| Crystal | Space group | Case | Functional | Remark | Result |
|---|---|---|---|---|---|
| Al2Ti2O7 | C2/m | - | DFT-PBEsol | - | lowest ω_opt(Γ) (< 0 if imaginary) -154.7 cm⁻¹ |
| YNaGe2S4 | P2/m | - | DFT-r2SCAN | - | ΔE_f -1.07 eV/atom |
| Ag2Ta2Se5S | Cm | under uniaxial strain of -1% in the [010] direction | DFT-r2SCAN | - | unit cell dimension a 14.77 angstrom; b 3.481 angstrom; c lattice constant 8.120 angstrom; density ρ 7.992 g cm⁻³; average nearest-neighbor distance 2.581 angstrom; minimum first-shell distance around S 2.535 angstrom |
| Ta2GaSi | P63/mmc | - | DFT-PBEsol | - | ΔE_f -0.06 eV/atom |
| TaCrW2C3 | R3m | - | PBEsol+DMFT | - | calculated E_g 0.00 eV |
| pyrochlore Y2Ru2O7 | - | under uniaxial strain of -0.5% in the [001] direction | PET-OMat-S (machine-learned potential) | - | E(ε) − E(0) 0.202 meV atom⁻¹; axial stress under uniaxial loading (tensile positive) -1.125 GPa |
| Ba2Al7Sn | P-4m2 | - | PET-OMat-S (machine-learned potential) | without LO-TO splitting | highest optical phonon frequency at Γ 321 cm⁻¹ |
| Al2TaNbO8 | Pnc2 | at a pressure of 12 GPa | DFT-PBEsol | - | average volume per atom 9.6 Å³/atom |